3C-SiC (space group F-43m), Al on Si's site next to B on C's site, in its lowest form at each charge by r2SCAN (remark: the pair may not be bound; not checked against measurements) -> (−2/−1) CTL above the VBM 1.70 eV, linear pressure coefficient of ε(-1/-2) − E_VBM 4 meV/GPa, pressure derivative of the (-1/-2) level depth below the conduction-band minimum -7 meV/GPa
A-type lanthanum(III) oxide, vacancy-Sr pair (v_O–Sr_La), most stable geometry for each charge state by r2SCAN (remark: its two charges lie on unlike sites or axes; not checked against measurements) -> (0/+1) CTL above the VBM 3.16 eV, linear pressure coefficient of ε(+1/0) − E_VBM 24 meV/GPa, pressure derivative of the (+1/0) level depth below the conduction-band minimum -22 meV/GPa
gallium(III) arsenide, Au atom occupying a Ga lattice site (Au_Ga), spin state with total moment 2 μB for defect charge 0 and 1 μB for defect charge -1 by HSE06 (remark: the spin is unsure) -> (−1/0) CTL above the VBM 0.41 eV, (−1/0) CTL below the CBM 0.94 eV; vs expt.: GaAs (F-43m): defect level above the valence band = 0.397 eV (for Au, acceptor, substitutional, DLTS), defect level above the valence band = 0.4 eV (for Au, acceptor, Hall effect)
monoclinic hafnium dioxide (space group P2_1/c), Lu-Lu pair (Lu_Hf–Lu_Hf), spin state with total moment 1 μB for defect charge +1 and 0 μB for defect charge 0 by DD-r²SCAN (remark: the host itself traps this carrier about as well) -> (0/+1) CTL above the VBM 0.95 eV, (0/+1) CTL below the CBM 5.63 eV
aluminum nitride, Pd atom occupying an Al lattice site (Pd_Al), spin state with total moment 1 μB for defect charge -2 and 0 μB for defect charge -3 by HSE06 -> (−3/−2) CTL above the VBM 4.43 eV, (−3/−2) CTL below the CBM 1.17 eV
zinc-blende boron nitride, Mg-Mg pair (Mg_B–Mg_B), most stable geometry for each charge state by HSE06 (remark: not checked against measurements) -> (−1/0) CTL above the VBM 0.52 eV, linear pressure coefficient of ε(0/-1) − E_VBM 2 meV/GPa, pressure derivative of the (0/-1) level depth below the conduction-band minimum 1 meV/GPa
silicon, C-Sb pair (C_i–Sb_Si), most stable geometry for each charge state by HSE06 -> (−1/0) CTL above the VBM 1.04 eV, linear pressure coefficient of ε(0/-1) − E_VBM -14 meV/GPa, pressure derivative of the (0/-1) level depth below the conduction-band minimum -4 meV/GPa
monoclinic zirconium oxide, B atom occupying a Zr lattice site (B_Zr) by DD-RSH-CAM (remark: this method missed its lab check) -> (+2/+3) CTL above the VBM 1.18 eV, (+2/+3) CTL below the CBM 5.15 eV